First-principles data

diamond cubic silicon in Fd-3m, Pt_Si-Li_i associate, charge -1, spin 1, about Cs symmetry, nucleus: Pt with 4 Si at 2.32 to 2.35 Å and 1 Li at 2.45 Å, part of the defect and with the most spin by r2SCAN on HSE06 geometries (remark: the ground state is unsure; sensitive to the k-mesh) -> Voronoi atomic spin population ρ 0.445 electrons
HfO2 (hafnia) in Pca21, Ti_Hf-O_i associate, charge +1, spin 1/2, about C1 symmetry, nucleus: Hf with 7 O at 2.03 to 2.25 Å, 4.61 Å from the atom with the most spin by HSE06 hybrid DFT (remark: this charge is never the stable one; the electron may be partly the host's own) -> Voronoi atomic spin population ρ 0.001 electrons, integrated d spin density inside the atomic PAW sphere 0.001 electrons
4H-silicon carbide in P63mc, B_Si-Cl_C associate, 4H polytype, charge +1, spin 1/2, on the hexagonal site of C and the quasi-cubic site of Si, about C1 symmetry, nucleus: Si with 4 C at 1.89 to 1.90 Å and 1 Si at 2.64 Å, 2.64 Å from the atom with the most spin by PBEsol on HSE06 geometries -> Voronoi atomic spin population ρ 0.046 electrons
zincblende Si0.5Ge0.5 in F-43m, Re_Si, an ordered alloy, charge +1, spin 1, about Td symmetry, nucleus: Ge with 3 Si at 2.41 Å and 1 Re at 2.46 Å, 2.46 Å from the atom with the most spin, mean of 4 alike by PBEsol on HSE06 geometries (remark: another electronic state than HSE06's; not a gapped ground state in this method) -> Voronoi atomic spin population ρ 0.006 electrons
β-Si3N4 in P63/m, Hf on Si's site next to Si on N's site, charge 0, spin 1/2, on the N site with 3 Si at a mean 1.74 Å, about C1 symmetry, nucleus: Si with 3 N at 1.71 to 1.88 Å and 1 Si at 2.34 Å, 2.34 Å from the atom with the most spin by PBEsol on HSE06 geometries -> Voronoi atomic spin population ρ 0.087 electrons
ordered Hf0.5Zr0.5O2 in Pc, Mn_Hf, polar orthorhombic phase, Hf and Zr in alternate (001) planes, charge 0, spin 3/2, about C1 symmetry, nucleus: Mn with 6 O at 1.85 to 2.06 Å, part of the defect and with the most spin by PBEsol on HSE06 geometries -> Voronoi atomic spin population ρ 2.783 electrons
monoclinic zirconium dioxide, La_Zr-Vac_O associate, charge +2, spin 1/2, on the O site with 3 Zr at a mean 2.09 Å, about C1 symmetry, nucleus: La with 7 O at 2.24 to 3.00 Å, part of the defect, 3.29 Å from the atom with the most spin by PBEsol on HSE06 geometries -> Voronoi atomic spin population ρ -0.003 electrons
hexagonal lanthana, Si_La-Vac_O associate, charge 0, spin 1/2, on the O site with 4 La at a mean 2.39 Å, about Cs symmetry, nucleus: La with 6 O at 2.38 to 2.76 Å, with the most spin, mean of 2 alike by HSE06 hybrid DFT (remark: this charge is never the stable one) -> Voronoi atomic spin population ρ 0.186 electrons, PAW-sphere s spin population of the atom 0.003 electrons, local p-channel spin population (PAW-sphere projection) 0.009 electrons, integrated d spin density inside the atomic PAW sphere 0.057 electrons, atomic f spin population ρf (PAW sphere) 0.011 electrons